Calculated properties

We ran MACE-MPA-0 (machine-learned potential) on TaCoGe2Si2 [R3m] and found that its formation energy is -0.2 eV/atom.